DFT results

Compound  Symmetry  Functional  Theoretical bandgap energy [eV]
MgPaBr6  C2/m  r2SCAN+rVV10  1.16
Ag5Co2F12  No. 12  HSE06  1.56
Ni2Te2BrCl  No. 25  r2SCAN+rVV10  0.00
NaSrIrH6  No. 216  r²SCAN  3.75
LaFeCo2  No. 166  r²SCAN  0.00
Na-ordered P2-NaCo2O4  Pmmn  HSE06  2.34
CaCuScS3  No. 11  r²SCAN  0.62
YPtSn  No. 62  r²SCAN  0.00
C10H10O4S2  No. 2  HSE06  3.83
LiNb(PO4)2  No. 12  HSE06  4.40
K5OIBr2  No. 71  HSE06  2.54
Ca3B2N4  No. 71  HSE06  2.52
CuMg2InSe4  No. 8  HSE06  1.03
Na3LiTe2  No. 115  HSE06  3.10
FeCrO2F2  No. 25  HSE06  3.29
Tl3Ba2PaS6  No. 12  HSE06  2.67